crystal  system  functional  remark  log10 of the site-normalized net reaction rate in s⁻¹ at 150 °C, with competing channels neglected  log10 of the site-normalized net reaction rate in s⁻¹ at 250 °C, with competing channels neglected  log10 of the site-normalized net reaction rate in s⁻¹ at 350 °C, with competing channels neglected  log10 of the site-normalized net reaction rate in s⁻¹ at 450 °C, with competing channels neglected
SiOCH, modeled as methylated amorphous SiO₂ with 2.8 Si-CH₃ and 1.4 OH per nm²  reaction O-H* + butanal → O-(butanal·H)*, 1.45 nm² cell, gas at 10 Pa  transition-state theory on rev-vdW-DF2//r2SCAN+rVV10  this method missed its lab check on sticking probabilities; one patch of a glass that a learned potential made; the product can fall back, so it assumes a further step that takes 1 s; the slab may have a lower form  -11.6  -9.6  -9.6  -10.3